zinc oxide, platinum-for-zinc substitution, in its lowest form at each charge by DD-r2SCAN (remark: the spin is unsure; not checked against measurements) => lowest principal value of the elastic dipole (positive if it expands the crystal) (charge 0) 1.2 eV, middle principal value of the elastic dipole (positive if it expands the crystal) (charge 0) 7.9 eV, highest principal value of the elastic dipole (positive if it expands the crystal) (charge 0) 15.2 eV
TiTaN2 (I41/amd), antimony-for-nitrogen substitution, an ordered alloy by RPBE on r2SCAN geometries (remark: not checked against measurements) => solution energy (against bulk Sb and N2) 9.17 eV